Computed values

Compound  Symmetry  Method  Remark  Result
Rb2HfS3  Pnma, orthorhombic  DFT-r2SCAN  -  volume 31 Å3/atom
hexagonal Mg(0001) on top of Pu2C3-type Y2C3(100)  -  r²SCAN+rVV10  -  ideal work of separation 1.22 J m-2; shortest distance across the interface 2.22 Å; contact potential V_c 0.978 eV
half-Heusler LiAlGe(110) on top of half-Heusler LiAlSi(110)  -  r²SCAN+rVV10  -  ideal work of separation 2.04 J m-2; shortest distance across the interface 2.55 Å; interface dipole 0.0530 eV
hexagonal Mg(0001) on top of CaCu5-type YCo5(0001)  -  r²SCAN+rVV10  -  ideal work of separation 2.92 J m-2; shortest distance across the interface 2.60 Å; contact potential V_c -0.618 eV
bcc Mo(110) on top of β-Lu2Si2O7(110)  -  r²SCAN+rVV10  -  shortest distance across the interface 2.19 Å; interface dipole 1.25 eV
monoclinic Gd3BiO3(100)/cubic BaSnO3(110) heterointerface  -  r²SCAN+rVV10 with HSE06 band edges  4f levels left out  barrier height for holes going from Gd3BiO3 to BaSnO3 3.88 eV; barrier height for electrons going from BaSnO3 to Gd3BiO3 1.92 eV
cubic ZrRu(110) on top of orthorhombic Ta3N5(001)  -  r²SCAN+rVV10  -  shortest distance across the interface 2.09 Å; interface dipole 1.22 eV
zinc-blende AlSb(110) on top of orthorhombic Si2CN4(100)  -  r²SCAN+rVV10  -  ideal work of separation 0.969 J m-2; shortest distance across the interface 1.85 Å; interface dipole -1.02 eV
I4/mmm Pa(110) on Im-3m Fe(110)  -  r²SCAN+rVV10  -  ideal work of separation 4.02 J m-2; shortest distance across the interface 2.45 Å; contact potential V_c -1.42 eV
Zn2Sn2As3N  C2, monoclinic  DFT-r2SCAN  -  shear modulus 40 GPa; modulus of elasticity in tension 101 GPa
rhombohedral KLaO2(10-14)/trigonal La2O3(01-11) heterointerface  -  r²SCAN+rVV10 with HSE06 band edges  -  barrier height for holes going from KLaO2 to La2O3 0.140 eV; barrier height for electrons going from La2O3 to KLaO2 -0.00424 eV
cubic Ba3SnO(110) on top of cubic Li3Sb(110)  -  r²SCAN+rVV10  this method failed a lab check: work of separation  ideal work of separation 0.527 J m-2